At the harmonic transition-state theory on r2SCAN+rVV10//rev-vdW-DF2 level, the reaction Ir(C2H4)2(acac)* → Ir(CH3C(O)CC(CH3)O)(C2H4)2* + H* on Ir(111) precovered with 7.4 Si per nm² (1.61 nm² cell, acac: acetylacetonate) (remark: the same calculation in rev-vdW-DF2 missed its lab check on clean surfaces' barriers; may be too fast, as any rise to the separated fragments isn't counted) shows a log10 of the forward rate constant in s⁻¹ (200 °C) of -0.3, a log10 of the forward rate constant in s⁻¹ (300 °C) of 1.9, a log10 of the forward rate constant in s⁻¹ (400 °C) of 3.6 and a log10 of the reaction probability per collision from the gas (300 °C) of 0.0.
At the harmonic transition-state theory on optB88-vdW//rev-vdW-DF2 level, cyclo[C(CHCH2)CH(O)CHCHCH]* + O* → cyclo[C(CHCH)CH(O)CHCHCH]* + OH* on Rh(100) (remark: the same calculation in rev-vdW-DF2 missed its lab check on barriers) shows a log10 of the forward rate constant in s⁻¹ (200 °C, per site at unit coverages) of -1.2, a log10 of the forward rate constant in s⁻¹ (300 °C, per site at unit coverages) of 1.2, a log10 of the forward rate constant in s⁻¹ (400 °C, per site at unit coverages) of 2.8 and a log10 of the backward rate constant in s⁻¹ (300 °C, per site at unit coverages) of 1.7.
At the harmonic transition-state theory on rev-vdW-DF2 level, the reaction Al(CH3)2Cl* → Al(CH3)2* + Cl* on Al/Ni-terminated NiAl(110) precovered with 3.7 (Cp) per nm² (1.64 nm² cell) (remark: this method missed its lab check on clean surfaces' barriers; only an estimate, as no saddle converged; may be too fast, as any rise to the separated fragments isn't counted) shows a log10 of the forward rate constant in s⁻¹ (200 °C) of 0.5, a log10 of the forward rate constant in s⁻¹ (300 °C) of 2.6, a log10 of the forward rate constant in s⁻¹ (400 °C) of 4.1 and a log10 of the reaction probability per collision from the gas (300 °C, if the layer doesn't block it) of -9.1.
At the harmonic transition-state theory on r2SCAN+rVV10//rev-vdW-DF2 level, SiHBr2* → SiHBr* + Br* on the Si-terminated (10-11) surface of hexagonal MoSi2 (remark: the same calculation in rev-vdW-DF2 missed its lab check on barriers; the surface itself rearranges; a bond is so stretched that an adsorbate may be little more than its pieces; the path may not begin at the reactant's pose) shows a log10 of the forward rate constant in s⁻¹ (200 °C) of 9.8, a log10 of the forward rate constant in s⁻¹ (300 °C) of 10.2 and a log10 of the forward rate constant in s⁻¹ (400 °C) of 10.6.
At the harmonic transition-state theory on RPBE//rev-vdW-DF2 level, the reaction Cu(cyclo[CH2CH2CHCHCH2CHCHCH])(hfac)* → Cu(hfac)* + cyclo[CH2CH2CHCHCH2CHCHCH]* on Al/Cu-terminated η2-CuAl(001) (axes b < c < a) (hfac: hexafluoroacetylacetonate) (remark: close to its periodic image, so may depend on the cell's size; no saddle, and the path may rise further) shows a log10 of the forward rate constant in s⁻¹ (200 °C) of 11.8, a log10 of the forward rate constant in s⁻¹ (300 °C) of 12.0 and a log10 of the forward rate constant in s⁻¹ (400 °C) of 12.1.
According to harmonic transition-state theory on r2SCAN+rVV10//rev-vdW-DF2, the reaction Al(acac)I* → Al(acac)* + I* on Al/Cu-terminated θ-CuAl2(101) (acac: acetylacetonate) (remark: the same calculation in rev-vdW-DF2 missed its lab check on barriers) has a log10 of the forward rate constant in s⁻¹ (200 °C) of 11.2, a log10 of the forward rate constant in s⁻¹ (300 °C) of 11.8, a log10 of the forward rate constant in s⁻¹ (400 °C) of 12.3 and a log10 of the backward rate constant in s⁻¹ (300 °C, per site at unit coverages) of 13.0.
According to harmonic transition-state theory on r2SCAN+rVV10//rev-vdW-DF2, the reaction SiF2I2* → SiFI2* + F* on Ni/Si-terminated NiSi(010) (axes b < a < c) (remark: the same calculation in rev-vdW-DF2 missed its lab check on barriers; the path may rise further; only an estimate, as no saddle converged) has a log10 of the forward rate constant in s⁻¹ (200 °C) of 10.7, a log10 of the forward rate constant in s⁻¹ (300 °C) of 10.9, a log10 of the forward rate constant in s⁻¹ (400 °C) of 11.1, a log10 of the backward rate constant in s⁻¹ (300 °C, per site at unit coverages) of -1.6 and a log10 of the reaction probability per collision from the gas (300 °C) of -0.5.
At the harmonic transition-state theory on optB88-vdW//rev-vdW-DF2 level, the reaction Ru(CH2CHCHCH2)(PhEt)* + O* → Ru(CH2CHCHCH2)* + cyclo[C(CH2CH3)(O)CHCHCHCHCH]* on Ru(0001) (PhEt: ethylbenzene) (remark: the same calculation in rev-vdW-DF2 missed its lab check on barriers; a bond is so stretched that an adsorbate may be little more than its pieces; the saddle is only one stage's, and another may be higher; a lower path, on which other bonds change too, may exist; the barrier may be far too high, as the path may not begin at the reactant's lowest pose; the path may not begin at the reactant's pose; DFT didn't follow the whole path) shows a log10 of the forward rate constant in s⁻¹ (200 °C, per site at unit coverages) of -8.4, a log10 of the forward rate constant in s⁻¹ (300 °C, per site at unit coverages) of -4.8 and a log10 of the forward rate constant in s⁻¹ (400 °C, per site at unit coverages) of -2.2.
At the harmonic transition-state theory on RPBE//rev-vdW-DF2 level, the reaction CoH(PF3)4* → Co(PF3)4* + H* on Si-terminated CoSi2(111) precovered with 2.7 N(CH3)2 per nm² (1.49 nm² cell) (remark: may be too fast, as any rise to the separated fragments isn't counted; the reactant is unbound in this method, so this means little) shows a log10 of the forward rate constant in s⁻¹ (200 °C) of 9.2, a log10 of the forward rate constant in s⁻¹ (300 °C) of 9.9 and a log10 of the forward rate constant in s⁻¹ (400 °C) of 10.4.
According to harmonic transition-state theory on rev-vdW-DF2, the surface reaction of adsorbed Si2H6 with adsorbed F, giving adsorbed SiH3SiH2 and HF, on Si-terminated C54-TiSi2(111) carrying 15.4 pre-adsorbed F per nm² (1.36 nm² cell) (remark: this method missed its lab check on clean surfaces' barriers; the surface itself rearranges; the layer rearranges into a lower form than its reference; it may split as it lands; an adsorbed state may be short-lived; the layer has a lower arrangement that the search missed; may include a further rebuilding of the surface) has a log10 of the forward rate constant in s⁻¹ (200 °C, per site at unit coverages) of -11.3, a log10 of the forward rate constant in s⁻¹ (300 °C, per site at unit coverages) of -7.3 and a log10 of the forward rate constant in s⁻¹ (400 °C, per site at unit coverages) of -4.6.
According to harmonic transition-state theory on rev-vdW-DF2, the reaction PtF2* → PtF* + F* on Pt(111) (remark: this method missed its lab check on barriers) has a log10 of the forward rate constant in s⁻¹ (200 °C) of 10.3, a log10 of the forward rate constant in s⁻¹ (300 °C) of 10.8, a log10 of the forward rate constant in s⁻¹ (400 °C) of 11.2 and a log10 of the backward rate constant in s⁻¹ (300 °C, per site at unit coverages) of 9.6.
According to harmonic transition-state theory on RPBE//rev-vdW-DF2, the reaction SiH3CH3* → CH3* + SiH3* on Si-terminated NbSi2(10-12) precovered with 3.9 N(CH3)2 per nm² (1.53 nm² cell) (remark: an adsorbed state may be short-lived; the surface itself rearranges; the layer rearranges into a higher form than its reference, and a lower one may exist; the reactant is unbound in this method, so this means little) has a log10 of the forward rate constant in s⁻¹ (200 °C) of -20.7, a log10 of the forward rate constant in s⁻¹ (300 °C) of -15.3 and a log10 of the forward rate constant in s⁻¹ (400 °C) of -11.6.
At the harmonic transition-state theory on RPBE//rev-vdW-DF2 level, the surface reaction MoO2I2_ads → MoO2I_ads + I_ads on Mo(321) with 10.8 × 10¹⁴ cm⁻² of preadsorbed H (1.11 nm² cell) (remark: the layer rearranges into a higher form than its reference, and a lower one may exist; it may split as it lands; may be too fast, as any rise to the separated fragments isn't counted) shows a log10 of the forward rate constant in s⁻¹ (200 °C) of 12.4, a log10 of the forward rate constant in s⁻¹ (300 °C) of 12.5 and a log10 of the forward rate constant in s⁻¹ (400 °C) of 12.5.
At the harmonic transition-state theory on rev-vdW-DF2 level, the reaction Ru(tmm)* → Ru* + tmm* on Al/Ru-terminated RuAl(110) (tmm: trimethylenemethane) (remark: this method missed its lab check on barriers) shows a log10 of the forward rate constant in s⁻¹ (200 °C) of 3.6, a log10 of the forward rate constant in s⁻¹ (300 °C) of 5.2, a log10 of the forward rate constant in s⁻¹ (400 °C) of 6.4 and a log10 of the backward rate constant in s⁻¹ (300 °C, per site at unit coverages) of 8.8.
At the harmonic transition-state theory on RPBE//rev-vdW-DF2 level, the reaction SiCl4* → SiCl3* + Cl* on Si-terminated IrSi(011) (axes b < a < c) precovered with 7.6 Cl per nm² (1.57 nm² cell) (remark: the barrier may be too high, as the path starts above the reactants' lowest state; the layer rearranges into a higher form than its reference, and a lower one may exist; may be too fast, as any rise to the separated fragments isn't counted; the reactant is unbound in this method, so this means little) shows a log10 of the forward rate constant in s⁻¹ (200 °C) of -30.1, a log10 of the forward rate constant in s⁻¹ (300 °C) of -22.8 and a log10 of the forward rate constant in s⁻¹ (400 °C) of -17.6.
At the harmonic transition-state theory on RPBE//rev-vdW-DF2 level, the reaction Hf(cyclo[CCHCHCHCH])Cl3* → HfCl3* + cyclo[CCHCHCHCH]* on Hf/N-terminated HfN(100) shows a log10 of the forward rate constant in s⁻¹ (200 °C) of -9.4, a log10 of the forward rate constant in s⁻¹ (300 °C) of -5.5, a log10 of the forward rate constant in s⁻¹ (400 °C) of -2.7 and a log10 of the backward rate constant in s⁻¹ (300 °C, per site at unit coverages) of 4.9.
According to harmonic transition-state theory on optB88-vdW//rev-vdW-DF2, the reaction TiBr4* + H* → TiBr3* + HBr* on Al-terminated γ-TiAl(110) precovered with 8.8 H per nm² (1.37 nm² cell) (remark: the same calculation in rev-vdW-DF2 missed its lab check on clean surfaces' barriers; the layer rearranges into a higher form than its reference, and a lower one may exist; the path's real top is probably higher; only an estimate, as no saddle converged; may be too fast, as any rise to the separated fragments isn't counted) has a log10 of the forward rate constant in s⁻¹ (200 °C, per site at unit coverages) of -12.9, a log10 of the forward rate constant in s⁻¹ (300 °C, per site at unit coverages) of -8.2 and a log10 of the forward rate constant in s⁻¹ (400 °C, per site at unit coverages) of -4.9.
At the harmonic transition-state theory on RPBE//rev-vdW-DF2 level, the decomposition of Al(CH3)2Cl* to Al(CH3)Cl* + CH3* on Cl-covered Al/Rh-terminated RhAl(110) at 5.9 Cl/nm² (1.01 nm² cell) (remark: the layer rearranges into a higher form than its reference, and a lower one may exist; an adsorbed state may be short-lived; the barrier may be too high, as the path starts above the reactants' lowest state; may be too fast, as any rise to the separated fragments isn't counted; the reactant is unbound in this method, so this means little) shows a log10 of the forward rate constant in s⁻¹ (200 °C) of 10.3, a log10 of the forward rate constant in s⁻¹ (300 °C) of 10.9 and a log10 of the forward rate constant in s⁻¹ (400 °C) of 11.3.
At the harmonic transition-state theory on r2SCAN+rVV10//rev-vdW-DF2 level, the reaction cyclo[CH(SiH2)CHCHCHCH]* → cyclo[CH(SiH)CHCHCHCH]* + H* on Si-terminated HfSi(210) (axes b < c < a) (remark: the same calculation in rev-vdW-DF2 missed its lab check on barriers) shows a log10 of the forward rate constant in s⁻¹ (200 °C) of 10.3, a log10 of the forward rate constant in s⁻¹ (300 °C) of 11.0, a log10 of the forward rate constant in s⁻¹ (400 °C) of 11.4 and a log10 of the backward rate constant in s⁻¹ (300 °C, per site at unit coverages) of 9.6.
At the harmonic transition-state theory on RPBE//rev-vdW-DF2 level, the reaction Zr(cyclo[CCHCHCHCH])(CH3)2(Cp)* → Zr(CH3)2(Cp)* + cyclo[CCHCHCHCH]* on Si-terminated ZrSi2(021) (axes c < a < b) (remark: the path may rise further; only an estimate, as no saddle converged) shows a log10 of the forward rate constant in s⁻¹ (200 °C) of 0.5, a log10 of the forward rate constant in s⁻¹ (300 °C) of 2.8, a log10 of the forward rate constant in s⁻¹ (400 °C) of 4.5 and a log10 of the backward rate constant in s⁻¹ (300 °C, per site at unit coverages) of 1.6.
According to harmonic transition-state theory on optB88-vdW//rev-vdW-DF2, the surface reaction CpH_ads → Cp_ads + H_ads on Ni2Al3(10-11) with Al termination (remark: the same calculation in rev-vdW-DF2 missed its lab check on barriers) has a log10 of the forward rate constant in s⁻¹ (200 °C) of 7.1, a log10 of the forward rate constant in s⁻¹ (300 °C) of 8.2, a log10 of the forward rate constant in s⁻¹ (400 °C) of 9.0, a log10 of the backward rate constant in s⁻¹ (300 °C, per site at unit coverages) of 4.9 and a log10 of the reaction probability per collision from the gas (300 °C) of 0.0.
At the harmonic transition-state theory on r2SCAN+rVV10//rev-vdW-DF2 level, the reaction NiCl2* → NiCl* + Cl* on Ni-terminated δ-Ni2Si(100) (axes b < a < c) precovered with 5.7 Cl per nm² (1.05 nm² cell) (remark: the same calculation in rev-vdW-DF2 missed its lab check on clean surfaces' barriers; an adsorbed state may be short-lived; it may split as it lands; the saddle has no imaginary mode on a rigid slab) shows a log10 of the forward rate constant in s⁻¹ (200 °C) of 4.4, a log10 of the forward rate constant in s⁻¹ (300 °C) of 5.9 and a log10 of the forward rate constant in s⁻¹ (400 °C) of 6.8.
At the harmonic transition-state theory on RPBE//rev-vdW-DF2 level, the reaction Co(CH3N(CH2)CH2CH2N(CH3)CH3)* → Co* + CH3N(CH2)CH2CH2N(CH3)CH3* on Al/Co-terminated CoAl(110) precovered with 4.4 AlCl per nm² (0.91 nm² cell) (remark: a lower path may have been missed; DFT didn't follow the whole path) shows a log10 of the forward rate constant in s⁻¹ (200 °C) of -1.4, a log10 of the forward rate constant in s⁻¹ (300 °C) of 1.1, a log10 of the forward rate constant in s⁻¹ (400 °C) of 2.8 and a log10 of the backward rate constant in s⁻¹ (300 °C, per site at unit coverages) of 0.2.
At the harmonic transition-state theory on r2SCAN+rVV10//rev-vdW-DF2 level, the reaction Al(CH3CH(CH2)CH3)3* → Al(CH3CH(CH2)CH3)2* + CH3CH(CH2)CH3* on Al/Sc-terminated Al3Sc(111) precovered with 10.3 Sc per nm² (2.03 nm² cell) (remark: the same calculation in rev-vdW-DF2 missed its lab check on clean surfaces' barriers; the surface itself rearranges; may include the slab's own magnetism; no saddle was found on the path; may be too fast, as any rise to the separated fragments isn't counted) shows a log10 of the forward rate constant in s⁻¹ (200 °C) of 9.8, a log10 of the forward rate constant in s⁻¹ (300 °C) of 10.6, a log10 of the forward rate constant in s⁻¹ (400 °C) of 11.2 and a log10 of the reaction probability per collision from the gas (300 °C) of 0.0.